We ran r2SCAN on Br1 Cl1 H4 Mn1 O2 [Cm] (+1.5% strain along the [010] axis, no transverse cell relaxation) (remark: doubtful) and found that its mh* (harmonic average over directions) is 1.835 m_0. We ran PBEsol on Fe2 Pt1 Ru1 [P4/mmm] (uniaxial [110] strain of +0.8%) and found that its near-Fermi-level density of states (DOS, window half-width ≈ 0.4 eV) is 1.026 states/eV per atom, its maximum local spin moment is 2.542 μ_B, its strain energy is 0.570 meV per atom and its uniaxial stress (+ tensile, − compressive) is 2.070 GPa.